{"formula": "YbB6", "sg": "Pm-3m, No. 221", "xc": "r²SCAN", "ε′(633 nm)": 6.0, "ε_2 at 633 nm": 2.7}